DFT results

adsorbate-free Cu(111), Se atom (bonded to 2 H, and to Cu of the surface) of intact adsorbed H2Se, surface coverage 1.14 nm⁻²
functional: PBEsol ΔSCF on r2SCAN+rVV10 geometries
remark: not checked against measurements
XPS chemical shift of Se 3d5/2 vs. Se bonded to 2 H in H₂Se(g) (adsorbate-free surface work function added): -1.36 eV

Al_Sn point defect in suspended monolayer 1T-SnS₂
functional: r2SCAN+rVV10 + spin-orbit coupling
remark: one charge is never the lowest in HSE06 (negative U); such values missed their lab check
trap level Et − Ev (+/0): 0.77 eV
trap depth Ec − Et (+/0): 1.18 eV
ε(+1/0) − E_vac: -6.34 eV
trap level Et − Ev (0/−): 0.44 eV
trap depth Ec − Et (0/−): 1.51 eV
ε(0/-1) − E_vac: -6.67 eV

Si3≡C• dangling bond near the Al₂O₃/4H-SiC(0001) interface, 1.0 Å into the 4H-SiC from interface 2, the C face, (000-1), of 4H-SiC against Al2O3, total charge 0, reaction: among the atoms of C• + H2, a step that breaks C-H and Al-H and forms C-H, Al-H and Al-H
functional: LC-ωPBE
remark: one path at one site in one model; the dangling bond's spin starts on another atom; an end point may not be fully relaxed; the path dips below its start; the same calculation in HSE06 missed its lab check
initial-state energy, EIS, with the lone neutral dangling bond and H₂ in the gas phase as the energy zero: 1.39 eV

dissociation of adsorbed RuO into adsorbed Ru and O on Ru(0001)
functional: r2SCAN+rVV10//rev-vdW-DF2
remark: this method puts whole depositions too far uphill
ΔEr (each adsorbed species calculated separately): -0.65 eV

gas-phase dissociation S(OMe)2⁺ → S(OMe)⁺ + OCH3
functional: ωB97M-V//ωB97X-D3(BJ)
remark: not checked against measurements
ΔE_diss(0 K): 3.47 eV

TiSi2 (space group Fddd), C54 structure, axes b < a < c, in tension along [110], other stresses relaxed
functional: DFT-r2SCAN
length of the most stretched Si–Si bond at 0% tensile strain: 2.791 Å
length of the most stretched Si–Si bond at 1% tensile strain: 2.816 Å
length of the most stretched Si–Si bond at 2.5% tensile strain: 2.855 Å
length of the most stretched Si–Si bond at 5% tensile strain: 2.921 Å
length of the most stretched Si–Si bond at 7.5% tensile strain: 2.990 Å
length of the most stretched Si–Si bond at 10% tensile strain: 3.059 Å

free-standing HfO₂ slab (parent phase: polar orthorhombic Pca21, orientation: (101), cation layers: 16), polar axis: c, adsorbates: none, face labels: as-cut polarization
functional: one-shot HSE06 on r2SCAN+rVV10 orbitals and geometries
remark: not checked against measurements; the film left that phase as it relaxed, and what it became depends on the search; the phase may yet survive in DFT; a lower form may have been missed
surface excess energy per unit area relative to the parent crystal, averaged over both sides: 1.971 J m⁻²
ΔE vs. bulk monoclinic (P21/c): 351.7 meV per cation

the third transition state in the aqueous cleavage of the Si-N bond of Si(NH2)3-NHSi(NH2)3 (a cluster model of silicon nitride) by OH⁻, 3 further explicit waters, etchant at 1 mol/L, associative path; at this point: H transfer
functional: ωB97M-V/SMD//B3LYP-D4
Si–N(leaving group) Wiberg bond index: 0.53
partial charge on the central Si from IAO population analysis: 1.71 e
IAO atomic charge on the departing N atom: -1.05 e

zinc-blende SiGe (space group F-43m), interstitial F next to interstitial H, an ordered alloy, charge 0, C3v symmetry, atom: the defect's H, with 1 Ge and 1 Si as neighbours
functional: DFT-r2SCAN
valence angle ∠(Ge–H–Si): 180 degrees

gas-phase dissociative electron attachment e⁻ + SbMe → Sb + CH3⁻
functional: ωB97M-V//ωB97X-D3(BJ)
remark: not checked against measurements
Eth (thermochemical, 0 K): 2.07 eV

cubic yttria (space group Ia-3, #206), interstitial Cu
functional: DFT-HSE06
remark: a lower state may be missing; the guest may have taken a host atom's site; the carriers may be the host's own; a charge may not be stable; a further charge may be stable; this method missed its lab check
lowest stable charge state: -1 e

(2×1) Si(100) with H on every dimer atom, one each, etch step (*Si)2(*SiH)SiH + H2O(g) + NH3(g) → (*Si)2(*SiH)Si(OH) + H2(g) + NH3(g) (H2O replacing H, with NH3 as the proton's relay), A = 1.18 nm² per surface cell
functional: HSE06-D3(BJ)//r2SCAN+rVV10
remark: r2SCAN+rVV10 missed its lab check on barriers; the saddle may be that of another motion
energy barrier from the adsorbed state: 0.75 eV
ΔETS (relative to the separated reactants): 0.09 eV
reverse barrier from the adsorbed products: 0.97 eV
overall barrier height with desorption, max(Ej − Ei) for state j after state i: 0.75 eV

amorphous multicomponent oxide with In, Ga and Zn cations in a mole ratio of 1:2:1, O atom (neighbours Ga at 1.85 Å (which has 4 O), Ga at 1.86 Å (4 O), Ga at 2.01 Å (6 O)), melt-quench model no. 3, without defects, 1 eV smearing, energy calibration from the experimental ZnO peak position
functional: r2SCAN with a full core hole
remark: not checked against measurements; a learned potential made the glass
cross section at the 1st of 2 maxima in the O K-edge NEXAFS spectrum: 1.32 Mb
X-ray absorption cross-section σ at the 2nd of 2 O K-edge peaks: 0.60 Mb

Mg/Sn co-substituted wurtzite GaN with cation-site fractions of 4.17% Mg and 4.17% Sn, zero pressure, one Ga₄₄Mg₂Sn₂N₄₈ SQS
functional: DFT-r2SCAN
remark: not checked against measurements
static dielectric constant perpendicular to c at fixed strain: 9.73
εzz (static, z ∥ c) at constant strain: 10.83

IGZO (space group P2/m, #10), complex of F substituting for O and N substituting for O, Ga and Zn ordered in rows, charge +1, spin 1/2, on the O site with 2 Ga and 2 Zn at a mean 2.03 Å and the O site with 3 In and 1 Zn at a mean 2.12 Å, about Cs symmetry, nucleus: N with 2 Ga at 1.92 Å and 1 Zn at 1.95 Å, part of the defect and with the most spin
functional: DD-PBE0 on HSE06 geometries
isotropic part of the nitrogen-14 hyperfine tensor: 31.3 MHz
dipolar hyperfine coupling T of ¹⁴N (A∥ = A_iso + 2T): 39.7 MHz
¹⁴N quadrupole coupling constant e²qQ/h: 4.53 MHz
Voronoi spin population of the atom: 0.858 electrons

reaction NFBr(g) → NF(g) + Br(g)
functional: r2SCAN-D4//ωB97X-D3(BJ)
remark: not checked against measurements
D_0: 1.62 eV

SiH₂Cl adspecies on the Si termination of Mo₃Si(110)
functional: rev-vdW-DF2
remark: this method missed its lab check
formation energy w.r.t. SiH₄(g) + HCl(g) + H₂(g): -1.98 eV

gas-phase oxidative addition of SiH₂Cl₂ to RhCl(PF₃) to form RhH(SiHCl₂)Cl(PF₃)
functional: CCSD(T)//ωB97X-D3(BJ)
remark: the same calculation in ωB97M-V missed its lab check on transition metals' reaction enthalpies
molar reaction enthalpy ΔrH at T = 298 K: -208.3 kJ/mol

Be-substituted rocksalt MgO (2 Be_Mg per 16-f.u. cell), one quasi-random cell, (111) film at -1% biaxial strain, space group P1, pseudocubic axes a ≤ b ≤ c, single domain at 0 K and fixed strain
functional: r2SCAN+rVV10 with PBEsol's Born charges and ε∞
remark: this method missed its lab check; r2SCAN+rVV10 misses the rise in permittivity seen in real (Be,Mg)O films
average static dielectric constant: 9.53
out-of-plane ε(0): 9.30
εa(0): 9.26
static permittivity in the b direction: 9.32
c-axis static dielectric constant: 10.0

gas-phase reaction Ge(nacnac)2 → Ge(nacnac) + nacnac, nacnac: N,N'-dimethyl-2,4-pentanediiminato
functional: PBE0-D3(BJ)
remark: not checked against measurements; a ground state's spin is unsure
bond dissociation energy at 298 K (as an enthalpy): 141.3 kJ/mol
entropy of reaction, ΔS_rxn (T = 298 K, P = 1 bar): 226 J/(mol K)

ordered Sc₀.₁₂₅Al₀.₈₇₅N (space group Cm, #8), Ge substituting for Al, ordered alloy, Wyckoff position 2a, coordinated by 4 N at an average distance of 1.91 Å
functional: DFT-r2SCAN
remark: this charge state isn't settled
Bader charge on Ge for defect charge state q = +1: 2.03 e
Bader charge on Ge for defect charge state q = -1: 0.99 e
Bader charge on Ge for defect charge state q = -2: 0.47 e

tungsten (space group Im-3m, #229), V on W's site at the top of the slip by 1/2[1-11] on (110)
functional: DFT-r2SCAN
vanadium Bader net charge at the nearest site to the fault plane: 0.82 e
shortest interatomic distance from V at the site adjacent to the fault plane (closest site): 2.709 Å
Q_Bader(V), far from the fault: 0.86 e
nearest-neighbor distance of V far from the fault: 2.724 Å
relaxation volume far from the fault: -2.5 Å³

molybdenum disilicide, step along [1-11] on the (110) surface, C11b structure, unreconstructed, one layer high, from the vicinal (4 3 -1) surface with terraces 13.7 Å wide, lowest-energy edge termination in PBEsol at midway chemical potentials, whose least coordinated atom is Si with 5 neighbours, stoichiometric
functional: RPBE on rescaled PBEsol geometries
remark: such dipoles came out smaller than the few measured ones
step dipole per period along the edge (positive values lower the work function): -0.184 D

amorphous Ta2O5 with 4.7 OH per nm², reaction O-[C5H13O2Si]* + MoO2Cl2 → O-MoO2Cl* + [C5H13O2Si]Cl at a full inhibitor layer of trimethoxy(propyl)silane (bound by Si(nPr)(OMe)3 + H* → SiC5H13O2* + CH4O; 1.6 per nm²), less one molecule per cell,, 1.27 nm² cell
functional: r2SCAN+rVV10
remark: not checked against measurements; one patch of a glass that a learned potential made; the slab has a lower form
reaction energy before product desorption, relative to the separated reactants: -0.25 eV

H diffusion toward the bulk at the Si-terminated PtSi(011) surface, axes b < a < c, 1.3 H atoms/nm², from its most stable site up to 2.37 Å deep to that 2.37 to 4.73 Å deep, no tunneling
functional: r2SCAN+rVV10 + harmonic transition-state theory on rescaled rev-vdW-DF2 geometries and vibrations
remark: not checked against measurements; a host atom moved far off its site; a lower route may have been missed
log₁₀ rate constant (s⁻¹) at 200 °C: 3.2
log₁₀ rate constant (s⁻¹) at 300 °C: 4.9
log₁₀ rate constant (s⁻¹) at 400 °C: 6.1

CH₃CH(CH₃)NH₂(ads) on NiAl(110) with Al/Ni termination
functional: rev-vdW-DF2
remark: this method missed its lab check
ΔE_ads (negative for stable adsorption): -1.15 eV
formation energy w.r.t. CH₄(g) + NH₃(g) + H₂(g): 0.93 eV

non-crystalline In-Zn oxide of metal composition In:Zn = 1:3, O atom (bonded to 1 In and 3 Zn; 3.42 Å from the defect) at an O vacancy (charge +2; the missing O was bonded to 2 In and 2 Zn; nearest metals In at 2.2 Å, Zn at 2.5 Å, Zn at 2.5 Å, In at 2.7 Å and In at 3.2 Å)
functional: LAK on r2SCAN geometries
remark: such values missed their lab check; a learned potential made the glass
¹⁷O NMR quadrupolar coupling parameter C_Q: 3.96 MHz

interstitial H in amorphous In-Ga-Zn-O with an In:Ga:Zn atomic ratio of 2:1:3, charge -1, H coordinated by 2 Zn (1.69 Å, 1.86 Å), nearest-neighbour O of H at 2.66 Å
functional: DFT-r2SCAN
remark: a learned potential made the glass; this method's wavenumbers just missed their lab check
frequency of the highest harmonic H mode: 1373 cm⁻¹
Bader charge of the hydrogen atom: -0.44 e

a vacancy of O at the 180° domain wall on (100) in polar orthorhombic (Pca21) Hf0.5Zr0.5O2, with the tetragonal pattern kept and the polar layers in register, cations ordered in planes that alternate along c, charge 0, defect at (0.25, 0.25, 0.25) of the non-polar parent's cell, 4-fold O site, one defect per 51 Å² of wall
functional: r2SCAN on r2SCAN+rVV10 geometries
remark: not checked against measurements
absolute energy difference between the two domains: 0.038 eV

Si(GeH₃)₃-H + CH3CO3H reaction in water (Si-H bond oxidation, SiGe cluster model), extra explicit H2O: 3, etchant: 1 mol/L, mechanism: one-step oxidation
functional: r2SCAN-D4/SMD//B3LYP-D4
remark: this method missed its lab check; the change with temperature is unreliable; B3LYP-D4 and ωB97M-V disagree, so the saddle may be misplaced
log₁₀(k_TST/s⁻¹) per bond (80 °C, [etchant] = 1 M): 0.4

BCl₃/Ti(0001), clean surface, coverage 0.84 per nm², reacted: split into B (on Ti) and 3 × Cl (on Ti), 3 B-Cl bonds opened
functional: rev-vdW-DF2
remark: the same calculation in r2SCAN+rVV10 missed its lab check; the program warned about an electronic state; other products may be lower
reactive adsorption energy from the gas (negative if exothermic): -7.83 eV

trigonal yttrium oxyfluoride, Mo substituting for Y
functional: DFT-r2SCAN
closest molybdenum–oxygen distance, charge state -1: 2.07 Å
off-center distance of the Mo dopant, charge state -1: 0.74 Å
closest molybdenum–oxygen distance, charge state -2: 2.07 Å
off-center distance of the Mo dopant, charge state -2: 0.93 Å
closest molybdenum–oxygen distance, charge state -3: 2.08 Å
off-center distance of the Mo dopant, charge state -3: 1.06 Å